Formula  Case  Method  Remark  Result
α-cristobalite SiO₂(101) surface with 4.9 single silanol groups/nm²  reaction O-H* + Si(OMe)4 → O-Si(OMe)3* + MeOH (first ligand exchange), 1.63 nm² supercell  HSE06-D3(BJ)//r2SCAN+rVV10  -  slab LUMO energy relative to vacuum after the reaction step (any gaseous product removed) -0.91 eV
slab of Si(111) whose top-layer atoms are each capped with one Br  etch step (*Si)3SiBr + MeOH(g) → (*Si)3Si(OCH3) + HBr(g) (MeOH replacing Br), 1.15 nm² surface cell  HSE06-D3(BJ)//r2SCAN+rVV10  its k-points omit Γ, so the gap may be too wide  lowest unoccupied energy level of the slab relative to vacuum after the reaction step and removal of any gaseous product -4.06 eV